[HSE06 on r²SCAN geometries] Si in Fd-3m, Re on Si's site at the perfect screw dislocation, Burgers vector 1/2⟨110⟩, line along ⟨110⟩, core structure: glide set, reconstructed with a double period, one defect per 15.4 Å of line (remark: the same calculation in r2SCAN missed its lab check): binding energy to the dislocation (positive if they attract, Fermi level 0.22 eV above the valence band) = 1.08 eV, binding energy to the dislocation (positive if they attract, Fermi level 0.95 eV above the valence band) = 1.11 eV
[HSE06 on r²SCAN geometries] SiC in F-43m, substitutional Mo on the Si site at the C-core 90° Shockley partial, Burgers vector 1/6⟨112⟩, line along ⟨110⟩, glide plane (111), core structure: glide set, with the double-period reconstruction, one defect per 12.3 Å of line (remark: the same calculation in r2SCAN missed its lab check in Si): binding energy to the dislocation (positive if they attract, Fermi level 0.55 eV above the valence band) = 1.07 eV, binding energy to the dislocation (positive if they attract, Fermi level 2.23 eV above the valence band) = 1.77 eV